| crystal | case | theory | remark | ε(+1/0) − E_VBM, Si₀.₂₅Ge₀.₇₅ [eV] |
|---|---|---|---|---|
| Ge vacancy near the SiO₂ interface with fully relaxed (001)-oriented Si₀.₂₅Ge₀.₇₅ | 9.0 Å from interface 2 on the Si₀.₂₅Ge₀.₇₅ side, at a site with 3 Ge and 1 Si nearest neighbours | r²SCAN | one site in one model; one charge is only metastable; a nearby site is lower; a lower state of another sort isn't counted; not converged with the cell's size; the same calculation in HSE06 missed its lab check | -0.30 |